First-principles data

Compound & Symmetry & Theory & Result \\
\hline
In3Te & P63/mmc & r2SCAN+rVV10 & nearest neighbours (In–In) 3.32 Å; nearest neighbours (In–Te) 3.32 Å \\
Co3Ga & Pmmn & r2SCAN & elastic constant (C44) 31.9 GPa; elastic constant (C55) 63.5 GPa; elastic constant (C66) 45.4 GPa \\
HfPdSr₂O₆ & Fm3̄m & r2SCAN & gap slope with pressure 26.3 meV/GPa; theoretical gap slope with log volume -4.64 eV; theoretical least direct gap slope with log volume -4.64 eV; hydrostatic bulk modulus 176 GPa \\
C13H8ClCuN5O & P21/m & r2SCAN+rVV10 & shear modulus 7.4 GPa; Young's modulus 19.6 GPa; Poisson ratio 0.32; density 1.99 g/cm³; hydrostatic bulk modulus 16.8 GPa; universal anisotropy index 3.2 \\